First-principles data

When Ni (Fm-3m) is measured, the mean surface energy is 2.385 J/m² (high temperature, printed temperature unit doubtful). We ran r2SCAN on the γ-Ni (100) surface and found that its surface energy is 2.56 J/m2. When the (100) surface plane of magnesium palladium hydride MgPd4H4 in No. 87 is calculated with r2SCAN, the work function is 4.16 eV.